PBEsol predicts that LaIn2Al [P4/mmm] has a density of states within about 0.2 eV of the Fermi level of 0.513 states/eV per atom, a shear modulus (Hill average) of 37.48 GPa, a Young's modulus (Hill average) of 93.42 GPa, an elastic constant C11 of 105.6 GPa, an elastic constant C12 of 36.48 GPa and an elastic constant C13 of 39.89 GPa.
r2SCAN-L gives Cu1 Rh1 Ti1 [I4mm] a density of states within about 0.2 eV of the Fermi level of 0.482 states/eV per atom and a mean Fermi velocity of 2.822 10⁵ m/s.
LDA gives Cu2 Rh1 Sc1 [I4/mmm] a density of states within about 0.2 eV of the Fermi level of 0.285 states/eV per atom and a mean Fermi velocity of 4.718 10⁵ m/s.
r2SCAN predicts that C4 Hf2 Nb1 V1 [Pmmm] has a density of states within about 0.2 eV of the Fermi level of 0.373 states/eV per atom.
PBEsol gives ScHfMo4 [F-43m] a density of states within about 0.2 eV of the Fermi level of 0.713 states/eV per atom, a shear modulus (Hill average) of 64.86 GPa, a Young's modulus (Hill average) of 174.8 GPa, an elastic constant C11 of 262.8 GPa, an elastic constant C12 of 156.2 GPa and an elastic constant C44 of 73.95 GPa.
HSEsol predicts that In1 S2 Ta1 [P-6m2] ([0001] axis strained uniaxially by +2.4%) has a density of states within about 0.2 eV of the Fermi level of 0.314 states/eV per atom and a mean Fermi velocity of 5.415 10⁵ m/s.
PBEsol gives Ti3Co2Cu [P-3m1] a density of states within about 0.2 eV of the Fermi level of 1.052 states/eV per atom, a spin polarisation near the Fermi level of 18.76 %, a shear modulus (Hill average) of 47.72 GPa, a Young's modulus (Hill average) of 131.1 GPa, an elastic constant C11 of 244.9 GPa and an elastic constant C12 of 143.5 GPa.
TM gives Al1 Hf1 Pd1 Pt1 [F-43m] a density of states within about 0.2 eV of the Fermi level of 0.543 states/eV per atom and a mean Fermi velocity of 4.916 10⁵ m/s.
PBEsol predicts that In1 Mg2 Ta1 [P4/mmm] has a density of states within about 0.2 eV of the Fermi level of 0.406 states/eV per atom, a mean Fermi velocity of 4.856 10⁵ m/s, a shear modulus (Hill average) of 56.84 GPa, a Young's modulus (Hill average) of 140.2 GPa, an elastic constant C11 of 149.1 GPa and an elastic constant C12 of 76.47 GPa.
HSE06 gives Al2 La6 O1 [Fm-3m] a density of states within about 0.2 eV of the Fermi level of 0.667 states/eV per atom, a shear modulus (Hill average) of 27.35 GPa, a Young's modulus (Hill average) of 68.19 GPa, an elastic constant C11 of 83.81 GPa, an elastic constant C12 of 25.37 GPa and an elastic constant C44 of 26.17 GPa.
PBEsol predicts that Mo3 Nb1 Ta1 W1 [Pm] (remark: doubtful: it relaxed to a cell whose proportions differ from the given one's by over 8%) has a density of states within about 0.2 eV of the Fermi level of 0.499 states/eV per atom, a shear modulus (Hill average) of 112.0 GPa, a Young's modulus (Hill average) of 293.8 GPa, a Drude plasma energy (mean over directions) of 7.689 eV, a resistivity times mean free path, ρλ (mean over directions) of 7.367 10⁻¹⁶ Ω m² and a Poisson's ratio (Hill average) of 0.311.
r2SCAN+SOC predicts that Al4 Y1 Zn3 [P4/mmm] has a density of states within about 0.2 eV of the Fermi level of 0.197 states/eV per atom.
AM05 gives Mn1 Mo4 [R-3m] (remark: not the ground state) a density of states within about 0.2 eV of the Fermi level of 1.110 states/eV per atom, a spin polarisation near the Fermi level of 32.87 % and a largest spin moment on one atom of 0.846 μB.
r2SCAN predicts that B3 Cr1 [R-3m] (remark: doubtful: the average over energy may be far from the value at the Fermi level itself, and can even change the other way) has a density of states within about 0.2 eV of the Fermi level of 0.156 states/eV per atom.
r2SCAN gives LaNiAs [I41md] (on the lattice of LaPtAs) a density of states within about 0.2 eV of the Fermi level of 0.495 states/eV per atom.
HSE06 gives Hf4BN [Cmmm] a density of states within about 0.2 eV of the Fermi level of 0.425 states/eV per atom.
rev-vdW-DF2 gives Ba2CuZn [R3m] (at 3 GPa) a density of states within about 0.2 eV of the Fermi level of 0.873 states/eV per atom and a mean Fermi velocity of 3.690 10⁵ m/s.
HSE06 predicts that Se5 Sn1 Zn4 [I4/mmm] (using the Cd<sub>4</sub>SnSe<sub>5</sub> cell parameters) has a density of states within about 0.2 eV of the Fermi level of 0.146 states/eV per atom.
SCAN+rVV10 predicts that C1 Hf2 N2 Zr1 [P3m1] ([11-20] axis strained uniaxially by +3%) has a density of states within about 0.2 eV of the Fermi level of 0.254 states/eV per atom, an energy relative to the unstrained cell of 13.85 meV/atom and a uniaxial stress, positive in tension of 12.40 GPa.
PBEsol predicts that Mg1 Si3 Sr1 [I-4m2] has a density of states within about 0.2 eV of the Fermi level of 0.298 states/eV per atom, a Drude plasma energy (mean over directions) of 4.727 eV, a Drude plasma energy (in the basal plane) of 4.869 eV, a Drude plasma energy (along c) of 4.427 eV, a resistivity times mean free path, ρλ (mean over directions) of 18.15 10⁻¹⁶ Ω m² and a resistivity times mean free path, ρλ (in the basal plane) of 17.59 10⁻¹⁶ Ω m².
GAM gives Ca2 Cu1 Ga1 Rh1 [Imm2] a density of states within about 0.2 eV of the Fermi level of 0.566 states/eV per atom.
rSCAN predicts that Co2 Mo1 W3 [Fmm2] has a density of states within about 0.2 eV of the Fermi level of 0.844 states/eV per atom.
vdW-DF3-opt1 gives La2SbSe [R-3m] (on the lattice of La2AsSe) a density of states within about 0.2 eV of the Fermi level of 0.408 states/eV per atom and a mean Fermi velocity of 5.968 10⁵ m/s.
PBEsol gives CoGeN2 [P63/mmc] a density of states within about 0.2 eV of the Fermi level of 0.804 states/eV per atom.